First-principles data

compound	space group	method	result
La<sub>12</sub>AgIn<sub>3</sub> intermetallic	P4/mmm	r²SCAN	La–Ag nearest-neighbor distance 3.51 Å; shortest La–La distance 3.51 Å; La–In nearest-neighbor distance 3.56 Å
Yb2Zn3Ge3	C2/m	r²SCAN	occupation n_4s per Ge atom 1.4; occupied Ge 4s band centre relative to E<sub>F</sub> -8.83 eV; occupation n_4p per Ge atom 3.5; occupied Ge 4p band centre relative to E<sub>F</sub> -2.80 eV
thallium copper fluoride (Tl<sub>4</sub>Cu<sub>3</sub>F<sub>10</sub>)	I4/mmm	r²SCAN	total spin mag. moment incl. SO coupling 2.99 μB per formula unit
Ag2MgAlTe4	I-4	r²SCAN+rVV10	perceptual lightness L* 47; color coordinate a* 2; b* -12; CIELAB chroma 12
Mg<sub>5</sub>NiAg<sub>6</sub> intermetallic	Immm	r²SCAN	density of states at the Fermi level 0.39 per eV per atom
BaAu4In2Bi	R-3m	r²SCAN	volume 25 A^3/atom
D019 MoCo3	P63/mmc	r²SCAN	perceptual lightness L* 85; color coordinate a* 0.00; b* -2; CIELAB chroma 2
rubidium sodium cobalt chloride (RbNaCo<sub>2</sub>Cl<sub>8</sub>)	P1	r²SCAN+U+rVV10 shifted to the HSE06 gap	theoretical excess of the optical onset over the energy gap 0.01 eV; photon energy at which the direct absorption coefficient reaches 10 μm⁻¹ 2.88 eV; direct absorption coefficient at 589 nm 0.00 per μm; ideal solar conversion efficiency of a 0.5 micron thick PV cell without phonon-assisted absorption 11.5 %